Simulation summary

At the LDA (VWN) level, CaMgPH in P4/nmm shows a direction-averaged hole mass mh (harmonic mean) of 0.812 m0.
According to rMS-RPBEl, CsRbN3I in P4212 (remark: doubtful) has a direction-averaged hole mass mh (harmonic mean) of 4.884 m0.
According to mBEEF, ordered Mg0.25Cd0.25Zn0.5O in P-42m, tetragonal has a direction-averaged hole mass mh (harmonic mean) of 0.736 m0.
At the r²SCAN level, BaSrSn2Te4 in P2/m shows a direction-averaged hole mass mh (harmonic mean) of 0.323 m0.